Computed values

Q: What does DFT (r2SCAN) give for La<sub>2</sub>NiIr<sub>3</sub>Al<sub>4</sub> (space group P-4m2)?
A: The reflectance (450 nm) is 55 %, the reflectance (550 nm) is 50 %, the reflectance (633 nm) is 51 % and the reflectance (650 nm) is 52 %.

Task: estimate the DFT (r2SCAN) result for TaNb<sub>6</sub>Al (space group Pm-3).
Answer: reflectance (450 nm) 60 %, reflectance (550 nm) 62 %, reflectance (633 nm) 65 % and reflectance (650 nm) 65 %

Q: What does DFT (r2SCAN) give for Sc5As4Te (space group Immm)?
A: The reflectance (450 nm) is 40 %, the reflectance (550 nm) is 40 %, the reflectance (633 nm) is 38 % and the reflectance (650 nm) is 37 %.

Q: What does DFT (r2SCAN) give for BaCaGe2 (space group Pnma)?
A: The reflectance (450 nm) is 43 %, the reflectance (550 nm) is 43 %, the reflectance (633 nm) is 40 % and the reflectance (650 nm) is 40 %.

Q: What does r2SCAN+rVV10 give for Ca<sub>2</sub>La<sub>4</sub>Sb<sub>3</sub>N<sub>2</sub> (space group I4/mmm)?
A: The reflectance (450 nm) is 37 %, the reflectance (550 nm) is 32 %, the reflectance (633 nm) is 31 % and the reflectance (650 nm) is 31 %.

Task: estimate the r2SCAN+rVV10 result for BaYbPBr (space group R3m).
Answer: reflectance (450 nm) 23 %, reflectance (550 nm) 22 %, reflectance (633 nm) 21 % and reflectance (650 nm) 20 %

Task: estimate the DFT (r2SCAN) result for LaRh<sub>2</sub>Bi (space group R-3m).
Answer: reflectance (450 nm) 48 %, reflectance (550 nm) 46 %, reflectance (633 nm) 46 % and reflectance (650 nm) 47 %

Task: estimate the DFT (r2SCAN) result for Ag3As (space group I4/mmm).
Answer: reflectance (450 nm) 58 %, reflectance (550 nm) 54 %, reflectance (633 nm) 53 % and reflectance (650 nm) 54 %

Task: estimate the DFT (r2SCAN) result for Al2Au4MgLa (space group R-3m).
Answer: reflectance (450 nm) 54 %, reflectance (550 nm) 61 %, reflectance (633 nm) 66 % and reflectance (650 nm) 67 %

Q: What does DFT (r2SCAN) give for Zr<sub>2</sub>Co (space group Immm)?
A: The reflectance (450 nm) is 53 %, the reflectance (550 nm) is 55 %, the reflectance (633 nm) is 56 % and the reflectance (650 nm) is 56 %.

Task: estimate the r2SCAN+rVV10 result for La<sub>6</sub>In<sub>2</sub>ON (space group Fm-3m).
Answer: reflectance (450 nm) 56 %, reflectance (550 nm) 54 %, reflectance (633 nm) 60 % and reflectance (650 nm) 61 %

Q: What does DFT (r2SCAN) give for Fe<sub>4</sub>NiPt<sub>5</sub> (space group P4/mmm)?
A: The reflectance (450 nm) is 62 %, the reflectance (550 nm) is 62 %, the reflectance (633 nm) is 59 % and the reflectance (650 nm) is 58 %.

Q: What does r2SCAN+rVV10 give for ZnGaSnSb3 (space group Imm2)?
A: The reflectance (450 nm) is 45 %, the reflectance (550 nm) is 41 %, the reflectance (633 nm) is 42 % and the reflectance (650 nm) is 42 %.

Task: estimate the DFT (r2SCAN) result for V<sub>2</sub>IrSi<sub>2</sub> (space group P4/mbm).
Answer: reflectance (450 nm) 48 %, reflectance (550 nm) 52 %, reflectance (633 nm) 52 % and reflectance (650 nm) 52 %

Task: estimate the DFT (r2SCAN) result for Nb<sub>14</sub>WAu (space group Cmmm).
Answer: reflectance (450 nm) 55 %, reflectance (550 nm) 61 %, reflectance (633 nm) 65 % and reflectance (650 nm) 65 %

Task: estimate the DFT (r2SCAN) result for Pt<sub>7</sub>InSi<sub>2</sub> (space group I4/mmm).
Answer: reflectance (450 nm) 57 %, reflectance (550 nm) 58 %, reflectance (633 nm) 60 % and reflectance (650 nm) 60 %

Q: What does DFT (r2SCAN) give for Ca2Zn5Ga3 (space group Ibam)?
A: The reflectance (450 nm) is 54 %, the reflectance (550 nm) is 53 %, the reflectance (633 nm) is 57 % and the reflectance (650 nm) is 59 %.

Q: What does DFT (r2SCAN) give for LaRhGa<sub>2</sub> (space group Cmcm)?
A: The reflectance (450 nm) is 51 %, the reflectance (550 nm) is 53 %, the reflectance (633 nm) is 55 % and the reflectance (650 nm) is 55 %.

Q: What does DFT (r2SCAN) give for BaZnIn (space group P-6m2)?
A: The reflectance (450 nm) is 37 %, the reflectance (550 nm) is 39 %, the reflectance (633 nm) is 50 % and the reflectance (650 nm) is 54 %.

Q: What does DFT (r2SCAN) give for ErAgGe (space group P-62m)?
A: The reflectance (450 nm) is 46 %, the reflectance (550 nm) is 46 %, the reflectance (633 nm) is 48 % and the reflectance (650 nm) is 48 %.

Q: What does DFT (r2SCAN) give for BaMg<sub>3</sub>Zn (space group P6<sub>3</sub>/mmc)?
A: The reflectance (450 nm) is 62 %, the reflectance (550 nm) is 60 %, the reflectance (633 nm) is 60 % and the reflectance (650 nm) is 60 %.

Q: What does DFT (r2SCAN) give for MoZnAl2 (space group I4/mmm)?
A: The reflectance (450 nm) is 55 %, the reflectance (550 nm) is 51 %, the reflectance (633 nm) is 46 % and the reflectance (650 nm) is 46 %.

Task: estimate the DFT (r2SCAN) result for Ti<sub>2</sub>NbPd (space group P4/mmm).
Answer: reflectance (450 nm) 50 %, reflectance (550 nm) 62 %, reflectance (633 nm) 65 % and reflectance (650 nm) 64 %

Task: estimate the DFT (r2SCAN) result for Ba<sub>2</sub>Mg<sub>3</sub>AuSn<sub>4</sub> (space group P-4m2).
Answer: reflectance (450 nm) 56 %, reflectance (550 nm) 48 %, reflectance (633 nm) 42 % and reflectance (650 nm) 42 %